Computed values

hydrolysis of the Si–N bond in the silicon nitride cluster model Si(NH2)2(OH)-NHSiH3 by water in aqueous solution, associative pathway in pure water, 6 extra explicit H2O | LC-ωPBE-D3(BJ)/SMD//B3LYP-D4 (remark: this method missed its lab check) | relative free energy ΔG of the adduct IM5 at 25 °C (separated reactants taken as zero) 4.1 kJ mol⁻¹ | Gibbs free energy of the product complex relative to the separated reactants at 25 °C -47.9 kJ mol⁻¹